DFT results

Calculations on a freestanding (100)-oriented film of GeO2 in the α-PbO2 structure (Pbcn, 8 cation layers thick) (Miller indices referred to a 4.3 × 5.3 × 4.8 Å cell, clean surface) with r²SCAN+rVV10 (remark: this method missed its lab check) yield an interlayer relaxation between cation layers 1 and 2 relative to the bulk (numbered from the surface, averaged over both faces) of -1.7 %, an interlayer relaxation between cation layers 2 and 3 relative to the bulk (numbered from the surface, averaged over both faces) of -0.2 %, an interlayer relaxation between cation layers 3 and 4 relative to the bulk (numbered from the surface, averaged over both faces) of 0.1 % and an interlayer relaxation between cation layers 4 and 5 relative to the bulk (numbered from the surface, averaged over both faces) of 0.0 %. With ωB97X-D3(BJ), we obtain for gaseous RuCp(SiH3)(CO)⁺ (doublet, cation of: carbonyl(cyclopentadienyl)(silyl)ruthenium) a shortest centre–ligand Ru–C bond distance of 1.921 Å, a maximum Ru–C distance (central atom to ligand) of 2.283 Å, a Ru–Si distance of 2.230 Å, a θ(C-Ru-Cp) of 129 degrees, an angle C-Ru-Si of 86 degrees and a Cnt–Ru–Si angle (Cnt = cyclopentadienyl centroid) of 124 degrees.